Calculated properties

Formula	Symmetry	System	Functional	Remark	Result
HfVGe	No. 129	-	vdW-DF3-opt1	doubtful: it includes the strain energy of another functional's geometry	E_f -0.66 eV/atom
Ca₃ZnAl₃Sn₂	No. 157	neutral v_Al defect, 27 atoms per supercell	LDA	-	DOS within ~0.4 eV of E_F 0.321 states/eV per atom
InGa₄N₄Sb	No. 44	-	SCAN+rVV10	-	DOS within ~0.4 eV of E_F 0.094 states/eV per atom
Pd₄Au₂Cu₅ (100)	No. 12	t_film = 12.8 Å	r²SCAN	-	γ_surf 1.68 J m⁻²
Au8AgIn2	Immm	(001) surface, 11.8 Å film	HSE	-	DOS within ~0.2 eV of E_F 0.275 states/eV per atom
BaTiPt	P4/nmm	Ni substituting for Pt, 1 in 8	PET-OMat-S (machine-learned potential)	-	substitution energy 1.70 eV
Co2Pt3Ni	P-3m1	-	r²SCAN	-	DOS within ~0.4 eV of E_F 0.905 states/eV per atom; electron spin polarization in an energy window around E_F -58.23 %; maximum local spin moment 2.129 μB
NbMo₄Cr (101)	No. 123	t_film = 11.8 Å	GGA-PBEsol	-	work function φ 3.93 eV